Computed values

Nb3SnO6 [P63], neutral O vacancy defect; r²SCAN with the RPA's correction; energy of a vacancy of O with the RPA's correction: 5.19 eV
NaCd3O4 [Cmmm], neutral O vacancy; r²SCAN with the RPA's correction; energy of a vacancy of O with the RPA's correction: -0.22 eV
Ca2PbZrO6 [P-1], neutral O vacancy; r²SCAN with the RPA's correction; energy of a vacancy of O with the RPA's correction: 3.14 eV
AuY3O6 [P-1], neutral O vacancy defect; r²SCAN with the RPA's correction; energy of a vacancy of O with the RPA's correction: 2.70 eV
wolframite-type MgWO4 [P2/c], neutral O vacancy; r²SCAN with the RPA's correction; energy of a vacancy of O with the RPA's correction: 5.60 eV
MgBaO2 [P3121], neutral O vacancy defect; r²SCAN with the RPA's correction; energy of a vacancy of O with the RPA's correction: 6.38 eV
GeAs2O7 [P21], neutral O vacancy defect; r²SCAN with the RPA's correction; energy of a vacancy of O with the RPA's correction: 2.26 eV
BiLuO2 [R-3m], neutral O vacancy defect; the RPA on a vacancy (on r²SCAN's orbitals, as a correction to PBEsol); energy of a vacancy of O with the RPA's correction: 4.64 eV